First-principles data

When Ag vacancy in AgZn3InS5 (P1) (site 1a at 0 0 0) is calculated with r2SCAN with HSE06 band edges (remark: further charges may be stable), the (0/-) CTL above the VBM is 0.27 eV and the (0/-) CTL below the CBM is 2.13 eV.